Computed values

1. Tl2SeO4 (Pnma, No. 62): revPBE (remark: it relaxed far from the starting structure) calculated band gap 3.84 eV
2. Bi4Ge3O12 (I-43d, No. 220), at the r2SCAN geometry: HSE06 calculated band gap 4.96 eV [experiment: band gap 4.1 eV (eulytite, 298 K, approximate value)]